[r2SCAN meta-GGA] SnO2 (P42/mnm) with Bi on 6.25% of the Sn sites (1.7×10²¹ cm⁻³), periodic array of neutral dopants, at the undoped r2SCAN lattice, no spin-orbit coupling (remark: not checked against measurements; its carriers are neither clearly free nor bound): computed average position of the spin-majority impurity-derived gap band with respect to the valence band top = 1.46 eV, computed lower edge of the majority-spin in-gap impurity band relative to the VBM = 0.86 eV, computed upper limit of the majority-spin band of impurity gap states above the valence-band maximum (VBM) = 1.61 eV, fractional occupancy f of the majority-spin impurity band within the gap = 89 %, Bi contribution to the majority-spin impurity band in the band gap = 31 %, contribution of the atoms neighboring Bi to the majority-spin in-gap impurity band = 48 %
[r2SCAN meta-GGA] interstitial B at the coincidence interface of NiAl(110) with bcc Ta(110), one solute atom per 0.70 nm², matched at 2:3 surface cells, rotated by 0°, Ta strained by 0.1% and 0.1% (remark: not checked against measurements; an idealized interface, with no sites tried inside the Ta; the conductor would break within itself first): free-surface segregation energy from an interstitial site in bulk NiAl (negative if bound) (solute on the Ta fracture surface) = -3.17 eV
[optB88-vdW//rev-vdW-DF2] reaction AlH3(N(CH3)3)* → AlH2(N(CH3)3)* + H* on Al/Ni-terminated NiAl(110) precovered with 2.4 acac per nm², 1.64 nm² cell, acac: acetylacetonate (remark: the same calculation in rev-vdW-DF2 missed its lab check on clean surfaces' barriers; the clean surface's cell may differ in width): difference in gas-referenced transition-state energy between the covered and clean surfaces (covered − clean) = 0.21 eV
[r2SCAN meta-GGA] interstitial N atom at the 3C-SiC(111)/tetragonal WSi₂(110) coincidence interface with Si termination on the SiC side, one solute atom per 0.71 nm², with SiC strained -1.7% and -2.5% to fit a 4:9 surface-cell match at 0.2° rotation (remark: not checked against measurements; an idealized interface, with no sites tried inside the SiC): segregation energy at the most stable site, relative to an interstitial site in bulk WSi₂ (negative = favourable) = -4.23 eV
[PBE0-D3(BJ)/SMD//B3LYP-D4] the aqueous cleavage of the Si-Si bond of SiH2(OH)-SiH2SiH3 (a cluster model of silicon) by HF2⁻, 3 further explicit waters, etchant at 1 mol/L, associative path (remark: this method missed its lab check): overall free-energy barrier ΔG‡ (25 °C, largest climb from the reactants or any earlier minimum) = 57.9 kJ/mol, log10 of the per-bond transition state theory rate in s⁻¹ at 25 °C in 1 M etchant = 2.7
[r2SCAN+rVV10] Ru(0001) (clean surface), reaction Ru(tmm)(CO)3 → Ru(tmm)(CO)2* + CO* (Ru(tmm)(CO)3 = tricarbonyl(trimethylenemethane)ruthenium) at a full inhibitor layer of benzaldehyde (bound by benzaldehyde → C7H5O* + ½ H2; 2.5 per nm²), surface cell area 1.57 nm² (remark: not checked against measurements; a spectator ligand has slipped on or left its metal; other bonds change too; the inhibitors move aside, over an unknown barrier): energy of the adsorbed products relative to the separated reactants = 0.31 eV
[rev-vdW-DF2] (2×1)-reconstructed Si(100) surface with each dimer capped by one NH₂ and one H and all NH₂ on the same side of the row, band of the antisymmetric N-H stretch of weakly hydrogen-bonded NH2 bonded to Si (one mode per cell) at the reacting site after the step N-H* + SiMe3(NMe2) → N-SiMe3* + HNMe2, 1.2 nm² surface cell (remark: not checked against measurements; the product may have lower forms): IR intensity per cell from the dynamic dipole normal to the surface = 5.1 km/mol
[HSE06+rVV10 on r2SCAN+rVV10 geometries] single Cr atom on freestanding 1H-MoSe₂ monolayer with two adjacent Se column vacancies (four Se atoms missing) (remark: not checked against measurements; assumes that the spin changes freely; leaving the opening costs more): through-plane migration barrier across the sheet from the landing site = 0.47 eV, permeation barrier across the sheet, referenced to the lowest-energy site = 0.48 eV
[HSE06 + Boltzmann transport with a constant mean free path] Co₂Al₉ (No. 14), relaxed using the r2SCAN functional, a the shortest axis and c the longest (remark: the same calculation in r2SCAN missed its lab check; so anisotropic that a polycrystal's value can lie far from the mean): ordinary Hall effect (OHE) coefficient averaged over orientations at 295 K (weak field, negative for electrons) = 4.33 ×10⁻¹⁰ m³/C
[rev-vdW-DF2//r2SCAN+rVV10] amorphous Al2O3 with 7.2 F per nm², reaction [C6H7N]* + MoO2Cl2 → [C6H7N]·MoO2Cl2 at a full inhibitor layer of aniline (bound by aniline → aniline*; 0.9 per nm²), 1.11 nm² cell (remark: not checked against measurements; one patch of a glass that a learned potential made; the slab has a lower form): ΔE‡ relative to the separated reactants = 0.59 eV, activation energy from the adsorbed state = 1.34 eV, energy of the adsorbed products relative to the separated reactants = 0.57 eV, reaction energy from the separated reactants to the separated products = 1.39 eV
[ωB97M-V//ωB97X-D3(BJ)] gaseous InCl(NMe2)2, name: chlorobis(dimethylamido)indium: energy of the relaxed cation relative to the cation at the neutral geometry = -0.41 eV
[rev-vdW-DF2] CH₃N(CH₃)NH on the Hf/N-terminated (100) surface of HfN (remark: this method missed its lab check; the program warned about an electronic state): formation energy relative to CH₄(g), NH₃(g) and H₂(g) = 1.49 eV
[r2SCAN+rVV10] CH₄ adsorbate on the clean (111) surface of platinum, adsorbed as the whole molecule, 0.94 per square nanometre: total Bader charge summed over the adsorbate atoms, net of nuclear charge = 0.00 e, adsorption-induced work function change = -0.13 eV
[r2SCAN+rVV10 with HSE06 band edges + a polaron self-interaction correction] α-diarsenic triselenide, Cu_As, occupying the 4e lattice site, which has 3 selenium nearest neighbours at 2.43 Å on average, with atoms exchanged with the pure elemental phases (remark: not checked against measurements): defect formation energy at mid-gap = 0.93 eV, preferred defect charge q with the electron chemical potential at mid-gap = -1 e
[B2GP-PLYP-D3(BJ)//ωB97X-D3(BJ)] dissociative attachment of a free electron to SnF(NH₂) (gas phase, products Sn(NH₂)⁻ and F) (remark: not checked against measurements): thermodynamic threshold energy at 0 K = 4.70 eV
[HISS] Cl_O in amorphous Ga-Zn oxide (Ga:Zn = 2:1), at an O site with original bond lengths of 1.82 and 1.84 Å (Ga–O) and 1.95 Å (Zn–O), E_F at the CBM, relative to ½Cl₂ and ½O₂ (remark: a learned potential made the glass; not checked against measurements; one site in one model; includes a lasting rearrangement of the glass): formation energy at charge +1 = 3.43 eV, formation energy at charge -1 = 3.86 eV
[r2SCAN meta-GGA] 3C-carborundum (No. 216), Zr_Si, charge-neutral: Zr–C distance to the 4 nearest C neighbors = 2.11 angstrom, longitudinal force constant Φ_L(Zr–C) for the 4 C atoms nearest to Zr = 13.9 eV/Å²
[r2SCAN+rVV10//rev-vdW-DF2] the reaction MoO(OH)Cl2* → MoOCl2* + OH* on Mo(110) (remark: the same calculation in rev-vdW-DF2 missed its lab check; the saddle has no imaginary mode on a rigid slab; further bonds break past the saddle): activation energy from the adsorbed reactant = 0.59 eV
[HSE06 on r2SCAN geometries] low-density a-InGaZnO₄ model with ρ = 4.75 g·cm⁻³, Zn atom (neighbours O at 1.85, 1.86 and 2.00 Å; nearest metal Ga at 3.13 Å; 4.3 Å from the defect) at interstitial H (charge 0; as H on metal; nearest metals In at 1.8 Å, Ga at 3.0 Å, Ga at 3.6 Å, Zn at 3.6 Å and Zn at 4.3 Å) (remark: a learned potential made the glass; the structure isn't a minimum in HSE06; the isotropic part lacks core polarization; this form is never the stable one in HSE06): zinc-67 isotropic hyperfine constant = -11.9 MHz, smallest-magnitude principal value of the ⁶⁷Zn hyperfine tensor = -9.1 MHz, principal ⁶⁷Zn HFCC (middle in magnitude) = -11.8 MHz, largest-magnitude principal component of the zinc-67 hyperfine interaction = -14.9 MHz
[LC-ωPBE-D3(BJ)/SMD//B3LYP-D4] the aqueous cleavage of the Si-N bond of Si(SiH3)(NH2)2-NHSiH3 (a cluster model of silicon-rich nitride) by HF2⁻, 3 further explicit waters, etchant at 1 mol/L, associative path (remark: this method missed its lab check): complexation free energy at 25 °C (reactant complex minus separated reactants) = 26.6 kJ/mol, Gibbs free energy of the first transition state (Si-F bond formation) relative to the separated reactants at 25 °C = 31.6 kJ/mol, relative free energy ΔG of the adduct IM1 at 25 °C (separated reactants taken as zero) = -29.7 kJ/mol, ΔG(separated reactants → transition state 2) for forming the Si–F bond at 25 °C = 35.3 kJ/mol, relative Gibbs energy of the adduct INT2 (25 °C, separated reactants as zero) = 10.1 kJ/mol, ΔG(TS3, H transfer) vs. separated reactants at 25 °C = 28.8 kJ/mol
[rev-vdW-DF2] CH₃CH₂C adsorbed at the Ni-terminated (100) face of δ-Ni₂Si, with axes b < a < c: shortest C–Ni bond length between adsorbate and surface = 1.89 angstrom, shortest C–Si bond length between adsorbate and surface = 1.90 angstrom, shortest H–Ni bond length between adsorbate and surface = 1.81 angstrom, longest intra-adsorbate C-C bond length = 1.53 angstrom, d_max(C-H) within the adsorbate = 1.17 angstrom
[optB88-vdW//rev-vdW-DF2] SiF₃CH₃(ads) → SiF₂CH₃(ads) + F(ads) on NiSi(111) with mixed Ni/Si termination (remark: the same calculation in rev-vdW-DF2 missed its lab check): activation energy from the adsorbed reactant = 0.89 eV, transition-state energy relative to the gas-phase reactant = 0.49 eV
[r2SCAN-D4//ωB97X-D3(BJ)] gas-phase dissociative ionization e⁻ + ZrCl4(NMe3) → ZrCl3(NMe3)⁺ + Cl + 2 e⁻ (remark: not checked against measurements): thermodynamic threshold energy at 0 K = 10.42 eV
[RPBE//rev-vdW-DF2] deposition of RuAl₆(s) from RuCl₂(CO)₃(g) and 8 Al(CH₃)₃(g), releasing 2 AlCl(g), 3 CO(g) and 24 CH₃(g) (remark: this method missed its lab check, putting depositions too far uphill): reaction energy (electronic) = 40.59 eV, ΔG at 200 °C with each gas at 1 bar = 25.67 eV, ΔG at 300 °C with each gas at 1 bar = 23.02 eV, ΔG at 400 °C with each gas at 1 bar = 20.42 eV
[PBEsol on HSE06 geometries] alpha-quartz SiO2 (P3221), As on Si's site next to P on Si's site, charge -1, spin 1/2, about C1 symmetry, nucleus: P with 4 O at 1.45 to 1.57 Å, part of the defect, 3.87 Å from the atom with the most spin (remark: this charge is never the stable one): N↑ − N↓ in the atom's Voronoi cell = 0.006 electrons
[ωB97X-D3(BJ)] gaseous BCl2(OtBu)⁺, doublet, cation of: (tert-butoxy)dichloroborane: B partial atomic charge (Hirshfeld) = 0.24 e, Hirshfeld partial charge on each chlorine atom = 0.05 e, Hirshfeld (stockholder) charge of the t-butoxy moiety = 0.67 e, Hirshfeld N_α − N_β for the B atom = 0.01, unpaired spin population on each chlorine from Hirshfeld analysis = 0.04, Hirshfeld-integrated spin density ρ_s on the tert-butoxide group = 0.94
[optB88-vdW//rev-vdW-DF2] the reaction CCC* → C2* + C* on Ir(111) (remark: not checked against measurements): ΔE_rxn (species adsorbed separately) = -0.38 eV
[HSE06 hybrid DFT] ZrGeTe (P4/nmm), r2SCAN structure: Fermi velocity averaged over the Fermi surface = 8.45 ×10⁵ m/s
[r2SCAN meta-GGA] amorphous indium gallium zinc oxide with an atomic ratio of In:Ga:Zn = 4:1:1, O atom (neighbours In at 2.12 Å (which has 5 O), In at 2.17 Å (6 O), In at 2.23 Å (5 O), In at 2.24 Å (6 O); 2.74 Å from the defect) at an O vacancy (charge +1; the missing O was bonded to 4 In; nearest metals In at 2.2 Å, In at 2.2 Å, In at 2.3 Å, In at 2.7 Å and In at 3.8 Å) (remark: a learned potential made the glass; it may ionize in a larger cell; this form is never the stable one in HSE06): s-channel spin population in the atom's projector augmented-wave sphere = 0.009 electrons, on-site p spin magnetisation within the PAW radius = 0.046 electrons
[HSE06 ΔSCF on r2SCAN geometries] amorphous InGaO_x (In/Ga = 1/1), O atom (of a hydroxyl; neighbours Ga at 1.89 Å (which has 3 O), In at 2.16 Å (7 O); H at 0.980 Å; 0.98 Å from the defect) at an O vacancy holding two H (charge +2; as one H on metal and a hydroxyl; the missing O was bonded to 1 In and 2 Ga; nearest metals Ga at 1.6 Å, In at 2.1 Å, Ga at 2.7 Å, Ga at 3.0 Å and In at 3.2 Å) (remark: a learned potential made the glass; without the cell's charged background, about 0.2 eV higher per unit of positive charge): O 1s XPS binding energy shift vs. the mean over O atoms in the defect-free film = 1.63 eV
[r2SCAN meta-GGA] an O vacancy with added 2 H near the interface of amorphous HfO2 on amorphous In3GaZn2O8, 0.5 Å into the amorphous In3GaZn2O8 from interface 1 (remark: one site in one model; a lower structure may be missing; the passivant doesn't stay bonded at the defect; a nearby site is lower; a lower state of another sort isn't counted; includes a wider rearrangement of the stack; not checked against measurements): binding energy of 2 H relative to free atoms (positive = bound), with the Fermi level at the valence band maximum of amorphous In₃GaZn₂O₈ = 6.98 eV
[ωB97X-D3(BJ)] gas-phase ligand-exchange reaction WF₆ + SiH₂I₂ → WF₅I + SiH₂FI: r(W–I) for the bond formed in the first product = 2.60 angstrom, Mayer bond order of the new W-I bond in the first product = 1.25, Hirshfeld charge of W in the first product = 0.85 e, Si-F bond length in the second product (bond formed by the reaction) = 1.60 angstrom, Mayer bond order of the new Si-F bond in the second product = 1.11, Hirshfeld charge at the Si center of the second product = 0.39 e